Simulation summary

formula; symmetry; system; method; workfunction [eV]
CaSiTe3; R-3, no. 148; (01-15)-oriented surface; r²SCAN+rVV10; 5.37
MgIr2Al; P4/mmm, no. 123; (103)-oriented surface; DFT-r2SCAN; 4.43
AlZrTe2; P-3m1; (0001) surface; DFT-r2SCAN; 4.32
WNiBe; Imma, no. 74; (010)-oriented surface, no spin; DFT-r2SCAN; 4.33